{"compound": "orthorhombic hafnium titanium oxide (Hf₃TiO₈)", "space_group": "C222, no. 21", "system": "+2% biaxial strain parallel to (001), zero out-of-plane strain", "method": "PBE", "average nearest-neighbour interatomic distance [angstrom]": 2.043, "min. Ti–1NN distance [angstrom]": 2.000, "distance from titanium to the furthest atom in its first coordination sphere [angstrom]": 2.076}